LaBiN2Br2 in Pmm2, #25 | GGA-PBEsol (remark: doubtful: it includes the strain energy of another functional's geometry) | ΔEf -0.4 eV per atom